Calculated properties

Compound & Space group & Case & Functional & Remark & S at carrier concentration 1e+18 cm⁻³ and T = 300 K [μV/K] & S at carrier concentration 1e+19 cm⁻³ and T = 300 K [μV/K] & S at carrier concentration 1e+20 cm⁻³ and T = 300 K [μV/K] & S at carrier concentration 1e+21 cm⁻³ and T = 300 K [μV/K] \\
\hline
TiSrBaO$_{4}$ & I4mm, #107 & holes in the valence band & r2SCAN with spin–orbit coupling & - & 718 & 520 & 325 & 151 \\
Li$_{2}$O (lithia) & P4$_{2}$/mnm, #136 & holes in the valence band & HSE06 with spin–orbit coupling & - & 605 & 407 & 217 & 73 \\
RhAgGeS$_{4}$ & Imma, #74 & free carriers (electrons) & HSE06 with spin–orbit coupling & - & -409 & -221 & -81 & -53 \\
GeS2 & P42/nmc & holes & HSE06 with spin–orbit coupling & - & 697 & 498 & 300 & 110 \\
ZnCdTeSe & I2$_{1}$2$_{1}$2$_{1}$, #24 & holes in the valence band & r2SCAN with spin–orbit coupling & The undoped crystal's own electrons and holes change the coefficient by 10 μV/K or more up to 10¹⁸ per cm³ at 900 K, and the second set's often at heavier doping and lower temperature too. Those values hang on the gap, and on giving electrons and holes the same relaxation time. r2SCAN usually makes a gap too narrow. HSE06 gives these bands a gap of 1.41 eV & 429 & 249 & 116 & 38 \\
Cd$_{4}$OS$_{3}$ & Pmn2$_{1}$, #31 & holes in the valence band & r2SCAN with spin–orbit coupling & The undoped crystal's own electrons and holes change the coefficient by 10 μV/K or more up to 10¹⁸ per cm³ at 900 K, and the second set's often at heavier doping and lower temperature too. Those values hang on the gap, and on giving electrons and holes the same relaxation time. r2SCAN usually makes a gap too narrow. HSE06 gives these bands a gap of 1.77 eV & 550 & 356 & 189 & 83 \\
LiSrBi & Pnma & electrons & r2SCAN with spin–orbit coupling & The undoped crystal's own electrons and holes change the coefficient by 10 μV/K or more up to 10¹⁸ per cm³ at 600 K and up to 10¹⁹ at 900 K, and the second set's often at heavier doping and lower temperature too. Those values hang on the gap, and on giving electrons and holes the same relaxation time. r2SCAN usually makes a gap too narrow. HSE06 gives these bands a gap of 0.50 eV & -479 & -286 & -133 & -40 \\
SnHgAg$_{2}$S$_{4}$ & I-42m, #121 & holes in the valence band & HSE06 with spin–orbit coupling & - & 538 & 343 & 168 & 69 \\